Computed values

r²SCAN+D3(BJ) run on trigonal In₃B₅N₅P₃ (P3m1, No. 156) finished: volume per atom = 12.1 Å3/atom